Calculated properties

compound; symmetry; system; functional; remark; γ_surf [J/m2]
(111) L12 TiRh3 surface; -; t_film = 6.6 Å; r2SCAN+SOC; -; 2.39
(010) BaCu2Al surface; Pmmn; t_film = 10.4 Å; vdW-DF2; -; 0.80
(001) FePd3Cu surface; Cmcm; t_film = 5.8 Å; GAM; doubtful: it includes the strain energy of another functional's geometry; 1.41
(010) B4NP2As surface; Cm; t_film = 4.6 Å; GGA-PBEsol; -; 1.17
(110) NaCdAs surface; F-43m; t_film = 13.8 Å; SCAN+rVV10; doubtful: it includes the strain energy of another functional's geometry; 0.49
(101) NiAuIn4 surface; P4/mmm; t_film = 3.7 Å; HSE; doubtful: it includes the strain energy of another functional's geometry; 0.72
(10-10) SrAu2AgAl2 surface; P-3m1; t_film = 11.5 Å; r²SCAN; -; 1.28
(100) InGa2Al3P6 surface; C2; t_film = 17.6 Å; LDA; doubtful: it includes the strain energy of another functional's geometry; 1.02
Pt2Pd; I4/mmm; (110) surface, 9.8 Å film; MS-B86bl; doubtful: it includes the strain energy of another functional's geometry; 1.95
(110) ScCoPdAl surface; F-43m; t_film = 6.5 Å; r²SCAN; doubtful: it includes the strain energy of another functional's geometry; 1.70
(100) TlHfS2F surface; P2_1/m; t_film = 15.0 Å; HISS+SOC; doubtful: it includes the strain energy of another functional's geometry; 0.12
(010) Pt5Cu7 surface; C2/m; t_film = 12.1 Å; GGA-PBEsol; -; 1.92
Cs2Y2S3Te; P3m1; (11-20) surface, 4.1 Å film; r2SCAN+D3(BJ); doubtful: it includes the strain energy of another functional's geometry; 0.44
(010) La5YAs6 surface; C2/m; t_film = 6.4 Å; r²SCAN; -; 1.29
(010) Cu2ZnSiS3Te surface; Cm; t_film = 7.5 Å; GGA-PBEsol; -; 0.48
(10-10) Ti2NbRu6Al3 surface; P-3m1; t_film = 3.7 Å; optPBE-vdW; doubtful: it includes the strain energy of another functional's geometry; 2.67
(11-20) ScAuGa surface; P6_3/mmc; t_film = 6.6 Å; PET-OMat-S (machine-learned potential); -; 1.34
(10-10) K2Mg2Si2O7 surface; P-31m; t_film = 8.8 Å; SOGGA; doubtful: it includes the strain energy of another functional's geometry; 0.78
(110) rocksalt strontium polonide surface; -; t_film = 11.9 Å; PET-MAD-S 1.6 (machine-learned potential); -; 0.61
(110) Y5RuAg4 surface; P4/mmm; t_film = 9.9 Å; r²SCAN; -; 1.13
(11-20) Li4SrAs2 surface; R-3m; t_film = 10.9 Å; PET-OMAD-S+D3(BJ) (machine-learned potential); -; 1.22
(001) Co4AgSe8 surface; F-43m; t_film = 10.0 Å; r2SCAN+rVV10; doubtful: it includes the strain energy of another functional's geometry; 0.55
(10-10) PdNi2Au3Sn6 surface; P-3m1; t_film = 7.1 Å; GGA-PBEsol; -; 0.97
BaZrO3; R-3c; (11-20) surface, 11.8 Å film; HSE; -; 1.21